Computed values

Formula  System  Method  Remark  Result
gas-phase reaction Ti(OMe)3(OSiMe3) → Ti(OMe)3 + OSiMe3  -  a collision-limit estimate on r²SCAN-D4//PBE0-D3(BJ)  not checked against measurements  upper bound on log10(k∞/s⁻¹) at 200 °C -32.2; upper bound on log10(k∞/s⁻¹) at 300 °C -23.0; upper bound on log10(k∞/s⁻¹) at 400 °C -16.6
gas-phase reaction AuMe3(NCMe) → AuMe3 + MeCN  NCMe: acetonitrile  a collision-limit estimate on ωB97M(2)//PBE0-D3(BJ)  not checked against measurements  upper bound on log10(k∞/s⁻¹) at 200 °C 7.7; upper bound on log10(k∞/s⁻¹) at 300 °C 9.5; upper bound on log10(k∞/s⁻¹) at 400 °C 10.7
the gas-phase reaction NbCl5(AsH3) → NbCl5 + AsH3  -  a collision-limit estimate on ωB97M(2)//PBE0-D3(BJ)  not checked against measurements  upper bound on log10(k∞/s⁻¹) at 200 °C 11.9; upper bound on log10(k∞/s⁻¹) at 300 °C 12.8
gas-phase reaction LaCp2(OH) → LaCp2 + OH  -  a collision-limit estimate on CCSD(T)//PBE0-D3(BJ)  not checked against measurements; a large T1 diagnostic  upper bound on log10(k∞/s⁻¹) at 200 °C -40.0; upper bound on log10(k∞/s⁻¹) at 300 °C -29.9; upper bound on log10(k∞/s⁻¹) at 400 °C -22.9
gas-phase reaction Ir(C5Me5)(CO)2 → Ir(CO)2 + C5Me5  -  a collision-limit estimate on ωB97M(2)//PBE0-D3(BJ)  not checked against measurements; far from the other functionals; spin-orbit coupling is treated only roughly  upper bound on log10(k∞/s⁻¹) at 200 °C -28.4; upper bound on log10(k∞/s⁻¹) at 300 °C -20.2; upper bound on log10(k∞/s⁻¹) at 400 °C -14.4
the gas-phase reaction Mo(PF3)5 → Mo(PF3)4 + PF3  -  a collision-limit estimate on ωB97M(2)//PBE0-D3(BJ)  not checked against measurements  upper bound on log10(k∞/s⁻¹) at 200 °C 0.3; upper bound on log10(k∞/s⁻¹) at 300 °C 3.5; upper bound on log10(k∞/s⁻¹) at 400 °C 5.8
the gas-phase reaction AlF3(py) → AlF3 + pyridine  py: pyridine  a collision-limit estimate on PBE0-D3(BJ)  not checked against measurements  upper bound on log10(k∞/s⁻¹) at 200 °C -1.8; upper bound on log10(k∞/s⁻¹) at 300 °C 1.7
gas-phase reaction [InMe2F]2 → 2 InMe2F  -  a collision-limit estimate on ωB97M(2)//PBE0-D3(BJ)  not checked against measurements  upper bound on log10(k∞/s⁻¹) at 200 °C -2.3; upper bound on log10(k∞/s⁻¹) at 300 °C 1.4
gas-phase reaction VMe4 → VMe3 + Me  -  a collision-limit estimate on PBE0-D3(BJ)  not checked against measurements  upper bound on log10(k∞/s⁻¹) at 300 °C -1.3; upper bound on log10(k∞/s⁻¹) at 400 °C 1.5
gas-phase reaction In(Me-amd)3 → In(Me-amd)2 + Me-amd  Me-amd: N,N'-dimethylacetamidinato  a collision-limit estimate on PBE0-D3(BJ)  not checked against measurements  upper bound on log10(k∞/s⁻¹) at 200 °C -13.3; upper bound on log10(k∞/s⁻¹) at 300 °C -7.3; upper bound on log10(k∞/s⁻¹) at 400 °C -3.1
gas-phase reaction InMeCl2 → InMeCl + Cl  -  a collision-limit estimate on ωB97M(2)//PBE0-D3(BJ)  not checked against measurements  upper bound on log10(k∞/s⁻¹) at 200 °C -25.8; upper bound on log10(k∞/s⁻¹) at 300 °C -18.3; upper bound on log10(k∞/s⁻¹) at 400 °C -13.1
the gas-phase reaction Mo(CO)5(PH3) → Mo(CO)5 + PH3  -  a collision-limit estimate on ωB97M-V//PBE0-D3(BJ)  not checked against measurements  upper bound on log10(k∞/s⁻¹) at 200 °C 2.4; upper bound on log10(k∞/s⁻¹) at 300 °C 5.0; upper bound on log10(k∞/s⁻¹) at 400 °C 6.9